DFT results

## TbCu4In in F-43m, cubic, yttrium replacing terbium (YTb), 1/4 substitution
DFT-PBEsol results
density of states within about 0.4 eV of the Fermi energy: 0.886 states/eV per atom
electron spin polarization in an energy window around EF: -81.60 %
total magnetic moment per cell: 18.04 Bohr magnetons
highest spin moment of any atom: 5.874 Bohr magnetons

## La12InSn3 in P4/mmm
vdW-DF2 results
density of states within about 0.4 eV of the Fermi energy: 1.296 states/eV per atom

## Pd7Au in Fm-3m, cubic, zinc replacing palladium (ZnPd) (next to 2 Au and 10 Pd), 1/28 substitution
DFT-r2SCAN results
density of states within about 0.4 eV of the Fermi energy: 1.361 states/eV per atom

## Mo3Al8 in C2/m, monoclinic
DFT-PBEsol results
remark: doubtful: the average over energy may be far from the value at the Fermi level itself, and can even change the other way
density of states within about 0.4 eV of the Fermi energy: 0.198 states/eV per atom

## Mg3Ni4P4 in C2/m, monoclinic, neutral boron interstitial defect (B_i), supercell of 33 atoms
r2SCAN+rVV10 results
density of states within about 0.4 eV of the Fermi energy: 0.369 states/eV per atom

## Ca2TiRh4As3 in P-4m2, Pb substituting for As (4-fold site), 1 in 9
DFT-PBEsol results
density of states within about 0.4 eV of the Fermi energy: 0.630 states/eV per atom

## In4HgTe3 in P2/c, neutral In vacancy (next to 2 Hg and 4 Te), 32-atom cell
DFT-r2SCAN results
density of states within about 0.4 eV of the Fermi energy: 0.346 states/eV per atom

## Hf3Si2 in P4/mbm, Zn substituting for Si, 1 in 12
DFT-HSE06 results
density of states within about 0.4 eV of the Fermi energy: 0.534 states/eV per atom

## Mn5PtNi6 in Pmmm, orthorhombic
BEEF-vdW results
density of states within about 0.4 eV of the Fermi energy: 0.873 states/eV per atom
electron spin polarization in an energy window around EF: 18.41 %
highest spin moment of any atom: 3.504 Bohr magnetons

## CaY3Zr2N6 in C2/m, monoclinic
DFT (LDA) results
density of states within about 0.4 eV of the Fermi energy: 0.144 states/eV per atom

## Zr2In9 in P-3, neutral In vacancy (11-fold site), 33-atom cell
DFT (LDA) results
density of states within about 0.4 eV of the Fermi energy: 0.432 states/eV per atom

## Ba2AgZn3In4 in C222, orthorhombic, gallium replacing indium (GaIn) (site 2 of 3), 1/12 substitution
DFT-HSE06 results
density of states within about 0.4 eV of the Fermi energy: 0.459 states/eV per atom

## Mg3Pt12Bi in P4/mmm, tetragonal
r2SCAN+rVV10 results
density of states within about 0.4 eV of the Fermi energy: 0.640 states/eV per atom

## ScAs (scandium arsenide) in P63/mmc, hexagonal, magnesium replacing scandium (MgSc), 1/16 substitution
DFT-r2SCAN results
density of states within about 0.4 eV of the Fermi energy: 0.137 states/eV per atom

## TiAl in Pmma, Hf substituting for Ti (next to 6 Al and 6 Ti), 1 in 16
r2SCAN+rVV10 results
density of states within about 0.4 eV of the Fermi energy: 0.920 states/eV per atom

## Ba2CuO3 in Immm, orthorhombic
AM05 results
density of states within about 0.4 eV of the Fermi energy: 0.124 states/eV per atom